DFT results

oxygen vacancy point defect in non-crystalline Ga₂O₃, 180-atom cell, configuration 7, Fermi energy at the conduction band edge, ½O₂ reference
functional: r2SCAN
remark: a learned potential made the glass; not checked against measurements; corrected for the glass's own relaxation
site-minimum formation energy, charge 0: 2.81 eV

adsorbate-free Mo(110), reaction H2O → OH* + H* (dissociative adsorption), 1.12 nm² surface cell
functional: transition-state theory on RPBE//r²SCAN+rVV10
remark: r2SCAN+rVV10 missed its lab check on barriers
lg(k/s⁻¹), adsorbed state → TS, at 100 °C: 7.3
lg(k/s⁻¹), adsorbed state → TS, at 200 °C: 8.3
lg(k/s⁻¹), adsorbed state → TS, at 300 °C: 9.0
lg(k/s⁻¹), adsorbed state → TS, at 400 °C: 9.4

interstitial metal impurity, Cu, in hydrogenated amorphous Si with 10 at.% H, charge state +1, E_F at midgap, averaged over the lowest-energy site of each cell
functional: r²SCAN+rVV10 on r²SCAN geometries
remark: not checked against measurements; a learned potential made the glass; the glass settled further in some cells
solution energy with bulk copper as the reference state: 0.13 eV
insertion energy relative to an isolated Cu atom: -4.00 eV

α-cristobalite SiO2(101) with 4.9 single silanols per nm², O atom (in C2H7O3Si; bonded to C and Si; one of 2 alike) of the adsorbed product of the step O-Si(nPr)(OMe)2* + H2O → O-Si(OH)(OMe)2* + C3H8 (earlier: Si(nPr)(OMe)3 binds at O-H and loses OMe as MeOH), coverage 0.61 per nm²
functional: HSE06 ΔSCF on r²SCAN+rVV10 geometries
remark: not checked against measurements; the product may have lower forms
core-level O 1s binding-energy shift (relative to O bonded to C and Si in gaseous Si(nPr)(OMe)3): 0.39 eV

Ca-doped anatase TiO₂ with 2 Ca substituting for Ti and 2 oxygen vacancies per 8 formula units, lowest-energy configuration in the search, zero-stress geometry, symmetry P-1, a ≤ b along the parent anatase axes, single-domain crystal at constant strain, 0 K
functional: PBEsol
remark: the same calculation in r2SCAN+rVV10 missed its lab check; the anatase cell is probably only metastable; the anatase cell is partly reconstructed
dielectric constant along c between fields of ±1 MV/cm: 16.5
P_c(E_c = 1 MV/cm) − P_c(0) for a field along c: 1.37 μC/cm2
energy storage density at 1 MV/cm along c: 0.69 J/cm³

interstitial N in a stack of monoclinic ZrO2(010) between TiN(001) electrodes with 5.5 more O per nm², 0.7 Å from the electrode's outer plane at interface 1, 9.2×10¹³ per cm²
functional: PBEsol
remark: one site in one model; includes a wider rearrangement of the stack; not checked against measurements
E_form (E_F = electrode Fermi level, μ referenced to molecular N₂): 1.05 eV

decomposition of adsorbed Al(N(CH₃)₂)Br₂ to surface-bound Al(N(CH₃)₂)Br and one Br adatom on the Al-terminated (110) surface of Al₃Ti
functional: harmonic transition-state theory on optB88-vdW//rev-vdW-DF2
remark: the same calculation in rev-vdW-DF2 missed its lab check on barriers
log10 of the forward rate constant in s⁻¹ at 200 °C: 10.9
log10 of the forward rate constant in s⁻¹ at 300 °C: 11.2
log10 of the forward rate constant in s⁻¹ at 400 °C: 11.4
log10 k_b (s⁻¹ per site, unit coverages) at 300 °C: 12.0
log₁₀ of the surface reaction probability per collision from the gas phase at 300 °C: 0.0

GaN, As–P defect pair (As_N–P_N), charge 0, atom: Ga with 2 N at 1.91 Å, 1 P at 2.20 Å and 1 As at 2.25 Å, 2.2 Å from the defect
functional: HSE06 ΔSCF on r²SCAN geometries
remark: such values missed their lab check, which had only other elements
Ga 2p binding energy shift with respect to the pristine bulk: -0.33 eV

(100) LiF, top Li atom (originally bonded to 5 F) carrying 1 hfac (the surface has 1 F fewer), 1.18 nm² surface cell
functional: r²SCAN+rVV10
QTAIM charge of the Li atom: 0.92 e
net Bader charge of all ligands: -0.95 e
outward atomic displacement of Li: 0.37 Å
minimum Li-surface bond length: 1.93 Å
remaining back-bond count of the Li atom to the surface: 4

ZnInGaO₄ [R3m, No. 160], Ir incorporated on the In sublattice (Ir_In)
functional: DD-RSH-CAM
remark: spin-orbit coupling matters here, and is left out; less sure for a partly filled d or f shell; the host's gap may be too wide
(2+/+) charge transition level above the VBM: 1.77 eV
(2+/+) charge transition level below the CBM: 2.70 eV
(+/0) charge transition level above the VBM: 2.88 eV
(+/0) charge transition level below the CBM: 1.58 eV

amorphous In-Ga-Zn oxide (In:Ga:Zn = 1:1:2), O atom (bonded to 1 In, 1 Ga and 1 Zn; 3.21 Å from the defect) at interstitial H (charge -1; as H on metal; nearest metals In at 1.8 Å, In at 1.9 Å, Zn at 2.2 Å, Zn at 2.9 Å and Zn at 3.2 Å)
functional: r2SCAN
remark: such values missed their lab check; a learned potential made the glass; usually not the lowest form at this charge; includes a lasting rearrangement of the glass
C_Q (e²qQ/h) of ¹⁷O: -3.42 MHz
quadrupolar asymmetry: 0.88

ZnO, Bi incorporated on the Zn sublattice (Bi_Zn), in the q = +1 charge state
functional: r2SCAN
remark: such values missed their lab check
initial-state E_B(defective) − E_B(pristine) for O 1s, averaged over 4 atoms 2.2 Å from the defect center: 0.75 eV
O 1s initial-state CLS (binding-energy scale, perfect-crystal reference) of one atom at a distance of 3.1 Å from the defect centre: 0.61 eV

(110) MgF₂, ligand transfer F* + Hhfac → hfac* + HF, which hands hfac to a top Mg atom (originally bonded to 5 F), 1.58 nm² surface cell
functional: r²SCAN+rVV10
remark: not checked against measurements
E_ads of the reactant prior to reaction (more negative = stronger binding): -1.56 eV
overall reaction energy for the lowest-energy surface structure found, separated reactants to separated products: -0.69 eV

the aqueous cleavage of the Zr-O bond of Zr(OH)3-OZr(OH)3 (a cluster model of ZrO2) by HO2⁻ (keeping its O-O bond), 3 further explicit waters, etchant at 1 mol/L, a path on which the metal first binds the new group
functional: PBE0-D3(BJ)/SMD//B3LYP-D4
remark: this method missed its lab check; the change with temperature is unreliable; the metal has fewer neighbors than in many solids, so may react far more easily than its film; the metal may hold too few waters; ωB97M-V's barriers on metals are below measured ones; forms with a further bridge, which can be much lower, were left out
base-10 logarithm of the per-bond Eyring rate in s⁻¹ at 80 °C and an etchant concentration of 1 mol L⁻¹: 6.3

monoclinic HfO₂ [P2₁/c, No. 14], Cd incorporated on the Hf sublattice (Cd_Hf), N↑ − N↓ equivalent to 1 μB at q = -1 and 0 μB at q = -2
functional: DD-r²SCAN
remark: one charge is never the lowest (negative U); such barriers missed their lab check, and real ones can be far lower
height of the crossing point above the initial-state minimum in the configuration coordinate diagram, electron capture at q = -1: 2.24 eV

cubic ZnS, F in an interstitial position (Fᵢ), minimum-energy geometry along the jump path
functional: PBEsol
remark: not checked against measurements
ΔV_rel (q = -1, E_F = E_V): 6.6 Å³
relaxation volume for q = -1, E_F at the CBM: -2.1 Å³